Simulation summary

When NaLiMnTe2 (#156) is calculated with HSE06, the calculated minimum vertical gap between the valence and conduction bands is 2.71 eV and the calculated band gap in the presence of spin-orbit coupling is 2.42 eV.
We ran r2SCAN on BaPdZn6 (#123) and found that its mean Bader atomic volume of barium is 26.5 Å3, its mean Bader atomic volume of palladium is 20.9 Å3 and its mean Bader atomic volume of zinc is 18.6 Å3.
When Sc3Co6Si2 (#229) is calculated with r2SCAN, the local magnetic moment on Sc is -0.17 Bohr magnetons and the local magnetic moment on Co is 1.31 Bohr magnetons.
We ran r2SCAN on FePt6Ag (#123) and found that its cell volume per atom is 15.1 Å3/atom.
We ran r²SCAN+rVV10 on In2Pu2Br7 (#65) and found that its dNN(Pu–Br) is 2.97 angstrom and its dNN(In–Br) is 3.20 angstrom.
When Ca2InF7 (#14) is calculated with r2SCAN, the dNN(In–F) is 2.07 angstrom and the dNN(Ca–F) is 2.35 angstrom.
We ran r²SCAN+U on BeFeGe2O6 (C2/c) and found that its O 2p electron count per atom (filled states) is 5.1 and its O 2p-band center vs. VBM (occupied states) is -4.27 eV.
We ran r²SCAN shifted to the HSE06 gap + spin-orbit coupling on Na2SrPbBr6 (R3) and found that its n(0) is 1.87, its ε_inf is 3.51, its RI at 589 nm is 1.94, its Δn (long-wavelength limit) is 0.021, its birefringence (λ = 589 nm) is 0.024 and its Abbe number is 17.